DFT results

With PBE, we obtain for beta-TaNO (-4.5% biaxial strain in the (001) plane, other dimensions held) a mean distance to the closest neighbouring atom of 1.969 Å, a minimum first-shell distance around O of 1.951 Å and a longest O bond length in the first coordination shell of 2.145 Å.
Calculations on ZrHf3N4 (zirconium hafnium nitride) [R-3m] (on the lattice of ZrTi3N4) with PBE yield a mean distance to the closest neighbouring atom of 2.162 Å and an average Hf-site bond length (6 nearest neighbors) of 2.162 Å.
Calculations on intermetallic AuPb4 [Ccce] (on the lattice of AuSn4) with r2SCAN yield a mean distance to the closest neighbouring atom of 2.856 Å and an average Pb-site bond length (4 nearest neighbors) of 2.982 Å.
Calculations on Si2GeSn [Pmm2] (+4.5% shear strain between [100] and [001]) with PBEsol yield a mean distance to the closest neighbouring atom of 2.436 Å, a minimum first-shell distance around Ge of 2.431 Å and a longest Ge bond length in the first coordination shell of 2.619 Å.